Simulation summary

K2HgSeTe in P2_1/m
functional: HISS+SOC
calculated direct band gap: 1.746 eV
hole effective mass m_h* harmonically averaged over directions: 0.413 m0

NaSrBO3 in P2_1/c, neutral Sr-site vacancy, 48-atom host supercell, chemical potentials taken from the elemental phases
functional: MACE-MPA-0 (machine-learned potential)
formation enthalpy: 6.67 eV

MoRuNi, (010) film, about 8 Å thick (on the ordered crystal's own axes), with Co for the outermost Ni
functional: DFT (LDA)
work function: 4.84 eV

RbMnVBr6 in P312
functional: hybrid DFT (HSE06)
net magnetic moment μ: 0.78 Bohr magnetons per atom